Calculated properties

- gas-phase reaction PdCl2 → PdCl + Cl: PBE0-D3(BJ) (remark: spin-orbit coupling is treated only roughly) Pd-Cl bond length to the leaving ligand in the reactant 2.206 angstrom, total Wiberg-Mayer bond order to the leaving ligand 0.74, reciprocal of the compliance constant of the bond that breaks 236 N/m, Σq_Bader over the atoms of the leaving ligand, reactant state -0.40 e, non-ZPE-corrected dissociation energy to fragments in their unrelaxed geometries 231 kJ mol⁻¹
- gas-phase reaction PdCl → Pd + Cl: PBE0-D3(BJ) Pd-Cl bond length to the leaving ligand in the reactant 2.232 angstrom, total Wiberg-Mayer bond order to the leaving ligand 0.77, reciprocal of the compliance constant of the bond that breaks 203 N/m, Σq_Bader over the atoms of the leaving ligand, reactant state -0.50 e, non-ZPE-corrected dissociation energy to fragments in their unrelaxed geometries 289 kJ mol⁻¹